Calculated properties

[harmonic transition-state theory on RPBE//rev-vdW-DF2] the reaction H2O2* → 2 OH* on Rh(111) precovered with 11.9 O per nm², 1.01 nm² cell: log10 of the forward rate constant in s⁻¹ at 200 °C = 8.6, log10 of the forward rate constant in s⁻¹ at 300 °C = 9.4, log10 of the forward rate constant in s⁻¹ at 400 °C = 9.9, log10 of the reverse rate coefficient in s⁻¹ per surface site at 300 °C, for unit coverages of the reacting species = 2.5
[harmonic transition-state theory on RPBE//rev-vdW-DF2] the reaction Hf(CH3O)(MeCp)2(CH3)(NH)* → Hf(CH3O)(MeCp)2(NH)* + CH3* on Hf/N-terminated HfN(100): log10 of the forward rate constant in s⁻¹ at 200 °C = 6.3, log10 of the forward rate constant in s⁻¹ at 300 °C = 7.5, log10 of the forward rate constant in s⁻¹ at 400 °C = 8.3, log10 of the reverse rate coefficient in s⁻¹ per surface site at 300 °C, for unit coverages of the reacting species = 1.4
[harmonic transition-state theory on optB88-vdW//rev-vdW-DF2] dissociation of adsorbed Ir(chd) into adsorbed Ir(cyclo[CH2CHCHCHCHCH]) and adsorbed H on Ir(211), chd: 1,3-cyclohexadiene (remark: the same calculation in rev-vdW-DF2 missed its lab check on barriers; the barrier may be far too high, as the path may not begin at the reactant's lowest pose): log10 of the forward rate constant in s⁻¹ at 200 °C = 9.0, log10 of the forward rate constant in s⁻¹ at 300 °C = 9.7, log10 of the forward rate constant in s⁻¹ at 400 °C = 10.2, log10 of the reverse rate coefficient in s⁻¹ per surface site at 300 °C, for unit coverages of the reacting species = 4.4
[harmonic transition-state theory on RPBE//rev-vdW-DF2] the reaction Ru(C6H6)(chd)* → Ru(chd)* + C6H6* on Al/Ru-terminated RuAl(110), chd: 1,3-cyclohexadiene (remark: the path may rise further; only an estimate, as no saddle converged; the reactant is unbound in this method, so this means little): log10 of the forward rate constant in s⁻¹ at 200 °C = -6.4, log10 of the forward rate constant in s⁻¹ at 300 °C = -3.3, log10 of the forward rate constant in s⁻¹ at 400 °C = -1.1
[harmonic transition-state theory on rev-vdW-DF2] NH3* → NH2* + H* on acac-precovered Mo(110) (1.7 acac/nm²), 1.75 nm² cell, acac: acetylacetonate (remark: this method missed its lab check on clean surfaces' barriers; the search may have missed a lower arrangement of the layer): log10 of the forward rate constant in s⁻¹ at 200 °C = 6.3, log10 of the forward rate constant in s⁻¹ at 300 °C = 7.4, log10 of the forward rate constant in s⁻¹ at 400 °C = 8.1, log10 of the reverse rate coefficient in s⁻¹ per surface site at 300 °C, for unit coverages of the reacting species = -2.0
[harmonic transition-state theory on r²SCAN+rVV10//rev-vdW-DF2] bond scission SiH2Cl2* → SiH2Cl* + Cl* on Ni/Si-terminated NiSi(111) bearing 1.9 coadsorbed dimethylaminopropoxide (dmap) per nm², 1.54 nm² cell, dmap: 1-dimethylamino-2-propoxide (remark: the same calculation in rev-vdW-DF2 missed its lab check on clean surfaces' barriers; an adsorbed state may be short-lived; only a state on top of the layer, and a chemisorbed one may have been missed; the layer has a lower arrangement that the search missed; the barrier may be too high, as the path starts above the reactants' lowest state; only an estimate, as no saddle converged): log10 of the forward rate constant in s⁻¹ at 200 °C = 7.7, log10 of the forward rate constant in s⁻¹ at 300 °C = 8.4, log10 of the forward rate constant in s⁻¹ at 400 °C = 8.9
[harmonic transition-state theory on optB88-vdW//rev-vdW-DF2] the reaction NH3* → NH2* + H* on Ru(10-15) precovered with 1.2 dmpd per nm², 1.69 nm² cell, dmpd: 2,4-dimethylpentadienyl (remark: the same calculation in rev-vdW-DF2 missed its lab check on clean surfaces' barriers): log10 of the forward rate constant in s⁻¹ at 200 °C = 3.9, log10 of the forward rate constant in s⁻¹ at 300 °C = 5.4, log10 of the forward rate constant in s⁻¹ at 400 °C = 6.4, log10 of the reverse rate coefficient in s⁻¹ per surface site at 300 °C, for unit coverages of the reacting species = 0.2
[harmonic transition-state theory on rev-vdW-DF2] surface dissociation step CH3CH2CH2* + * → CH3CHCH2* + H* on Co/Si-terminated CoSi2(110) (remark: this method missed its lab check on barriers): log10 of the forward rate constant in s⁻¹ at 200 °C = 6.8, log10 of the forward rate constant in s⁻¹ at 300 °C = 7.9, log10 of the forward rate constant in s⁻¹ at 400 °C = 8.7, log10 of the reverse rate coefficient in s⁻¹ per surface site at 300 °C, for unit coverages of the reacting species = 6.7